crystal & space group & system & method & remark & result \\
\hline
SrHfO$_3$ & P4/mbm & n-type carriers & r2SCAN with spin–orbit coupling & - & Seebeck coefficient at 600 K (doping 1e+18 per cm³) -547 μV/K; Seebeck coefficient at 600 K (doping 1e+19 per cm³) -352 μV/K; Seebeck coefficient at 600 K (doping 1e+20 per cm³) -181 μV/K; Seebeck coefficient at 600 K (doping 1e+21 per cm³) -66 μV/K \\
Ba$_2$SrO$_3$ & P$\bar{3}$m1 & at 300 K & r2SCAN meta-GGA & - & lattice thermal conductivity within one 100 nm grain (a) 2.5 W/(m K); lattice thermal conductivity within one 100 nm grain (b) 2.5 W/(m K); lattice thermal conductivity within one 100 nm grain (c) 2.2 W/(m K) \\
Rb3VO(CO3)(O2)2 & Cm & at 300 K & r2SCAN meta-GGA & - & frequency below which heat is carried (50%) 33 cm-1; frequency below which heat is carried (90%) 78 cm-1 \\
Ba$_2$Ti$_6$O$_{11}$N$_2$ & Cm & - & r2SCAN meta-GGA & without LO-TO splitting & top optical phonon 861 cm⁻¹ \\
Mg$_2$PdF$_8$ & C2/m & at 300 K & r2SCAN meta-GGA & - & lattice thermal conductivity within one 100 nm grain (a) 3.4 W/(m K); lattice thermal conductivity within one 100 nm grain (b) 5.3 W/(m K); lattice thermal conductivity within one 100 nm grain (c) 4.5 W/(m K) \\
La$_5$V$_2$O$_{12}$ & C2 & - & PBEsol+U & - & highest polar longitudinal frequency 751 cm-1 \\
K$_2$Mg(SeO$_3$)$_2$ & R$\bar{3}$m & - & r2SCAN meta-GGA & - & mean phonon frequency (K) 124 cm-1; mean phonon frequency (Mg) 296 cm-1; mean phonon frequency (Se) 264 cm-1; mean phonon frequency (O) 415 cm-1 \\
TiRuIrAl & F$\bar{4}$3m & - & r2SCAN meta-GGA & - & static permittivity 49.0 \\
Ca$_2$MgO$_3$ & P$\bar{3}$m1 & at 600 K & r2SCAN meta-GGA & - & lattice thermal conductivity (a) 4.8 W/(m K); lattice thermal conductivity (b) 4.8 W/(m K); lattice thermal conductivity (c) 5.7 W/(m K) \\
C6H4Cu2N4S2 & P21/c & holes & HSE06 with spin–orbit coupling & - & Seebeck coefficient at 600 K (doping 1e+18 per cm³) 712 μV/K; Seebeck coefficient at 600 K (doping 1e+19 per cm³) 514 μV/K; Seebeck coefficient at 600 K (doping 1e+20 per cm³) 320 μV/K; Seebeck coefficient at 600 K (doping 1e+21 per cm³) 145 μV/K \\
Li2Cu3(SeO3)2(SeO4)2 & C2/c & at 300 K & r2SCAN meta-GGA & - & cubic forces at classical thermal displacements percent of harmonic 17; four phonon percent of heat carrying phonons scattering 11; tunnelling percent of conductivity 17 \\
La$_4$VOSe$_6$ & P6$_3$mc & at 300 K & r2SCAN meta-GGA & - & frequency below which heat is carried in 100 nm grains (50%) 58 cm-1; frequency below which heat is carried in 100 nm grains (90%) 143 cm-1 \\
Ta2PdSe2S4 & C2/m & at 300 K & r2SCAN+rVV10 & - & median speed (heat carriers along the best direction) 2.8 km/s; median lifetime (heat carriers along the best direction) 31 ps \\
Sr$_3$Ga$_3$Ge$_2$TaO$_{14}$ & P321 & n-type carriers & HSE06 with spin–orbit coupling & - & Seebeck coefficient at 900 K (doping 1e+18 per cm³) -539 μV/K; Seebeck coefficient at 900 K (doping 1e+19 per cm³) -342 μV/K; Seebeck coefficient at 900 K (doping 1e+20 per cm³) -160 μV/K \\
Sc4Zr3O12 & P1 & electrons & r2SCAN with spin–orbit coupling & - & Seebeck coefficient at 300 K (doping 1e+18 per cm³) -657 μV/K; Seebeck coefficient at 300 K (doping 1e+19 per cm³) -459 μV/K; Seebeck coefficient at 300 K (doping 1e+20 per cm³) -262 μV/K; Seebeck coefficient at 300 K (doping 1e+21 per cm³) -89 μV/K \\
Si$_3$As$_4$ & P$\bar{4}$3m & at 300 K & r2SCAN meta-GGA & - & frequency below which heat is carried (50%) 69 cm-1; frequency below which heat is carried (90%) 140 cm-1 \\